First-principles data

| Compound | Space group | Case | Theory | Bader charge of Zn (ground state) [e] | Change in the Bader charge of Zn (from the perfect crystal) [e] |
|---|---|---|---|---|---|
| InGaZnO4 | P2/m | interstitial In, Ga and Zn ordered in rows, charge +3, on the In site with 6 O at 2.17 to 2.23 Å, atom: Zn with 4 O at 1.92 to 2.03 Å, 1 Zn at 2.36 Å and 1 In at 2.90 Å, part of the defect | r²SCAN | 1.23 | -0.10 |